Computed values

Crystal  Space group  Case  Functional  Remark  Result  measured
Sn2Si3C2Ge3  C2, #5  iron dopant on a tin site, 1/6 substitution  DFT (LDA)  -  net spin moment of the cell 1.939 μB; largest spin moment on one atom 1.885 μB  -
Ga4Al2N5P  Cm, #8  neutral gallium vacancy defect (site 3 of 4), 36-atom supercell  DFT (LDA)  doubtful  net spin moment of the cell 1.005 μB  -
copper(II) molybdate  Cmcm, #63  neutral oxygen interstitial, 36-atom supercell  DFT (PBEsol)  -  net spin moment of the cell 6 μB; largest spin moment on one atom 0.633 μB  -
sodium sulphite  P-3, #147  neutral sodium antisite on the sulfur site, 36-atom supercell  DFT (r2SCAN)  -  net spin moment of the cell 3 μB; largest spin moment on one atom 0.964 μB  -
CrMnO4  Cmcm, #63  indium dopant on a chromium site, 1/6 substitution  DFT (LDA)  not the ground state  net spin moment of the cell 27 μB; largest spin moment on one atom 4.059 μB  -
hafnium trisulfide  P21/m, #11  lithium dopant on a hafnium site, 1/8 substitution  rVV10  -  net spin moment of the cell 1.004 μB; largest spin moment on one atom 0.142 μB  -
Ruddlesden–Popper Sr3Ti2O7  -  molybdenum dopant on a strontium site (12-fold site), 8.33% Mo-doped  DFT (r2SCAN)  -  net spin moment of the cell 4 μB  -
silicon dioxide  Cmc21, #36  fluorine dopant on an oxygen site (site 2 of 5), 1/16 substitution  DFT (PBEsol)  doubtful: the cell isn't fully relaxed  net spin moment of the cell 1 μB; largest spin moment on one atom 0.079 μB  -
murdochite-type Mg6MnO8  -  sodium dopant on a magnesium site, 16.7% Na-doped  mBJ  -  net spin moment of the cell 2 μB; largest spin moment on one atom 1.827 μB  -
Zn2Cr3AlSe8  R-3m  neutral Zn vacancy, 28-atom cell  DFT (r2SCAN)  doubtful: the moment doesn't fit the electron count, so bands are partly filled on this k-mesh  net spin moment of the cell 16.47 μB; largest spin moment on one atom 3.019 μB  -
Dion–Jacobson layered perovskite CsSr2Nb3O10  -  iridium dopant on a niobium site (6-fold site), 1/6 substitution  r²SCAN+D3(BJ)-ATM  -  net spin moment of the cell 2 μB; largest spin moment on one atom 0.887 μB  -
scheelite-type strontium molybdate  I41/a, #88  hafnium dopant on a strontium site, 1/4 substitution  BEEF-vdW  -  net spin moment of the cell 2 μB; largest spin moment on one atom 0.614 μB  -
Cu3Au-type Pt3In  -  iron dopant on an indium site, 1/8 substitution  DFT (r2SCAN)  doubtful  net spin moment of the cell 5.418 μB  -
MgCd2ZnTe4  R3m, #160  antimony dopant on a tellurium site (next to 1 Cd and 3 Zn), 1/16 substitution  PBEsol+D3(BJ)  doubtful  net spin moment of the cell 0.210 μB; largest spin moment on one atom 0.057 μB  -
alpha′-CoFe  -  -  r²SCAN+rVV10  -  net spin moment of the cell 77.01 μB; largest spin moment on one atom 3.096 μB  ordered moment = 3.05 μB (ordered CsCl type, for Fe, approximate)
Cs2CaCl2I2  I4/mmm, #139  sulfur dopant on a chlorine site, 1/10 substitution  DFT (PBEsol)  -  net spin moment of the cell 1 μB; largest spin moment on one atom 0.577 μB  -
triclinic copper(II) tungstate  -  rhenium dopant on a copper site, 1/4 substitution  r²SCAN+rVV10  not the ground state  net spin moment of the cell 4 μB  -
copper(II) selenate  C2/c, #15  niobium dopant on a selenium site, 1/6 substitution  DFT (r2SCAN)  -  net spin moment of the cell 5 μB; largest spin moment on one atom 0.694 μB  -
aluminium chloride  R-3, #148  neutral chlorine vacancy defect, 32-atom supercell  rVV10  -  net spin moment of the cell 1 μB; largest spin moment on one atom 0.116 μB  -
Cs3NbO8  I-42m, #121  neutral fluorine at an interstitial site, 24-atom supercell  DFT (PBEsol)  -  net spin moment of the cell 1 μB; largest spin moment on one atom 0.199 μB  -
Ga8Te3Se5  P3m1, #156  antimony dopant on a selenium site (site 5 of 5), 6.67% Sb-doped  DFT (LDA)  doubtful  net spin moment of the cell 0.070 μB; largest spin moment on one atom 0.031 μB  -
RbCaH2F  P4/mmm  Sb substituting for Ca, 1 in 6  DFT (LDA)  -  net spin moment of the cell 0.999 μB; largest spin moment on one atom 0.216 μB  -
TlCoCl3  P63/mmc  neutral Tl-on-Co antisite, 30-atom cell  DFT (r2SCAN)  -  net spin moment of the cell 14 μB; largest spin moment on one atom 2.522 μB  -
BaPbSn2O6  Pmm2, #25  potassium dopant on a barium site, 1/4 substitution  DFT (PBEsol)  doubtful  net spin moment of the cell 0.022 μB; largest spin moment on one atom 0.020 μB  -
Ra2MgSb2  Ibam  Sn substituting for Sb, 1 in 12  r²SCAN+rVV10  -  net spin moment of the cell 1 μB; largest spin moment on one atom 0.278 μB  -
zinc(II) oxide  P3m1, #156  silver dopant on a zinc site (site 6 of 6), 16.7% Ag-doped  revTPSS  -  net spin moment of the cell 1 μB; largest spin moment on one atom 0.476 μB  -
MnFe2Al  I4/mmm, #139  cadmium dopant on a manganese site, 1/8 substitution  N12  doubtful: the moment doesn't fit the electron count, so bands are partly filled on this k-mesh  net spin moment of the cell 2.358 μB; largest spin moment on one atom 2.075 μB  -
RbMgIrCl6  P312  neutral Cl vacancy, 27-atom cell  TASK  -  net spin moment of the cell 0.997 μB; largest spin moment on one atom 0.763 μB  -
Tl2ZrBr6  R-3, #148  cadmium dopant on a thallium site, 1/8 substitution  PBEsol+SOC  -  net spin moment of the cell 0.994 μB; largest spin moment on one atom 0.257 μB; largest orbital moment on one atom, in size 0.003 μB  -
Li2FeAlO4  Pmn21, #31  neutral oxygen vacancy defect (site 1 of 3), 32-atom supercell  WC  -  net spin moment of the cell 18 μB; largest spin moment on one atom 3.813 μB  -
IrNi6Cu  P4/mmm, #123  platinum dopant on a nickel site (next to 4 Ir and 8 Ni), 1/24 substitution  DFT (r2SCAN)  doubtful  net spin moment of the cell 19.04 μB  -
K4BaU3O12  Im-3m  Nb substituting for U, 1 in 6  DFT (r2SCAN)  -  net spin moment of the cell 1 μB; largest spin moment on one atom 0.146 μB  -